Calculated properties

crystal & space group & system & theory & volume [Å³/atom] \\
\hline
GaB3N2P2 & Cm & -2% (001) biaxial strain & PBE+D3(BJ) & 10.6 \\
ordered Sn1.5GeSi0.5N4 & Pm & - & PBEsol & 14.1 \\
HfGeSi4N8 & Pm & +2.4% (001) biaxial strain & SevenNet-l3i5 (machine-learned potential) & 12.3 \\
Na3SbSeS3 & R3m & - & MACE-MPA-0 (machine-learned potential) & 25.1 \\